DFT results

Crystal  Symmetry  Functional  Electronic density of states at the Fermi level N(E_F) [per eV per atom]
Ta2WFe intermetallic  P4/mmm, No. 123  r²SCAN  0.63
Ir4Zn intermetallic  I4/m, No. 87  r²SCAN  0.49
Sr2Ir3O9  I23  r²SCAN  0.13
Y2AgAu3Ga4 intermetallic  P-4m2, No. 115  r²SCAN  0.43